r2SCAN+U gives orthorhombic NiMnO$_{2}$F$_{2}$ (Cmmm) a calculated band gap E$_{g}$ of 0.66 eV.
r2SCAN gives Ti3Ta2B6 (Cmmm) a mass density of 8.41 g/cm3, a formation energy with respect to competing phases of 2 meV/atom, a cohesive energy of the solid of 7.07 eV/atom and an electronic DOS g(E$_{F}$) of 0.28 per eV per atom.
r2SCAN predicts that monoclinic MgZn$_{7}$O$_{8}$ (Cm) has a net magnetization of 0.00 μB per atom.
r2SCAN predicts that Mg2Ge3O8 (P63mc) has a mass density of 4.91 g/cm3, a formation energy with respect to competing phases of 47 meV/atom and a cohesive energy of the solid of 5.06 eV/atom.